r2SCAN+rVV10 run on a free-standing (101) film of 7 cation layers cut from polar orthorhombic (Pca21) ZrO2, polar axis c, bare (remark: not checked against measurements; it may have no barrier to the lower form; only metastable) finished: ⟨d_bond⟩ in cation layer 7 from the P+ face = 2.073 Å
r2SCAN+rVV10 run on a free-standing (101) film of 8 cation layers cut from polar orthorhombic (Pca21) HfO2, polar axis c, with 5 H2O taken up on each face per 36 Å² cell (remark: not checked against measurements; it may have no barrier to the lower form; only metastable) finished: ⟨d_bond⟩ in cation layer 7 from the P+ face = 2.127 Å, ⟨d_bond⟩ in cation layer 8 from the P+ face = 2.123 Å
r2SCAN+rVV10 run on a free-standing (100) film of 12 cation layers cut from polar orthorhombic (Pca21) Hf0.5Zr0.5O2, polar axis c, Hf and Zr in alternate planes, bare (remark: not checked against measurements) finished: ⟨d_bond⟩ in cation layer 7 from the P+ face = 2.139 Å, ⟨d_bond⟩ in cation layer 8 from the P+ face = 2.138 Å, ⟨d_bond⟩ in cation layer 9 from the P+ face = 2.137 Å, ⟨d_bond⟩ in cation layer 10 from the P+ face = 2.133 Å, ⟨d_bond⟩ in cation layer 11 from the P+ face = 2.118 Å, ⟨d_bond⟩ in cation layer 12 from the P+ face = 2.051 Å